Calculated properties

When a (001) film of NiWSi (about 10 Å thick (on the ordered crystal's own axes), with Co for the outermost W) is calculated with HSEsol, the calculated E_gap is 0.0 eV.

When a neutral native Y interstitial (Y(i)) in NbTaY2Si2 (space group P-4m2, #115) (24-atom cell) is calculated with r2SCAN, the DOS within ~0.4 eV of EF is 0.565 states/eV per atom.